Computed values

ωB97X-D3(BJ) predicts that the gas-phase oxidative addition WCp2 + HF → WHCp2F has a Hirshfeld charge of W in the first reactant of 0.20 e, a F–H bond length (reacting bond, second reactant) of 0.93 Å, a Mayer's bond order for the reacting fluorine-hydrogen bond in the second-listed reactant of 0.97 and a Hirshfeld charge on F in the second reactant of -0.22 e.